Calculated properties

crystal; symmetry; theory; remark; net magnetic moment [μB per atom]
Bi3InS6; R3m; optB86b-vdW; -; 0.00
Co14FeGa; Cmmm; r²SCAN; -; 1.82
Au2Na3Sn; Fmm2; r²SCAN; -; 0.00
As24N8RuSn15Zn16; P1; r²SCAN; -; 0.00
Mg16CdAl12; I-43m; r²SCAN; -; 0.00
GdNaO4Ti; Pbcm; r²SCAN; -; 0.00
CoMn; P4/mmm; r²SCAN; the magnetic order is undecided; 0.47
CdCl3Rb; Pnma; HSE06+D3; -; 0.00
chalcopyrite CuInS2; I-42d; r2SCAN+rVV10; -; 0.00
MgSe4SnTl2; I-42m; r2SCAN+rVV10; -; 0.00
N2SeZr2; P63/mmc; r²SCAN; -; 0.00
Hf2In5; P4/mbm; r²SCAN; -; 0.00
Hf2N2O; P1; r²SCAN; -; 0.00
Sn3Sr5; I4/mcm; PBEsol; -; 0.00
NbRh6Ti5; Immm; r²SCAN; -; 0.00
As2S3; P21/c; HSE06+D3; -; 0.00
O12TeY6; R-3; r2SCAN+rVV10; -; 0.00
CGa2Zr6; P21/c; r²SCAN; the magnetic order is undecided; 0.12
Cu16Mg7PdGe8Te32; I-42m; r2SCAN+rVV10; -; 0.00
CdN4Ti6; Cmcm; r2SCAN+rVV10; -; 0.00
Li5O5Sb; C2/m; r2SCAN+rVV10; -; 0.00
Ti2Co12P7; P-6; r²SCAN; -; 0.35
AsScTe; Pnma; optB86b-vdW; -; 0.00
CCo3Nb3; Fd-3m; PBEsol; -; 0.18